DFT results

compound; symmetry; system; functional; remark; effective mass of electrons [m_e]
PbZrO2Se; P4mm; -2% biaxial strain in the (100) plane; GLLB-SC; doubtful; 0.64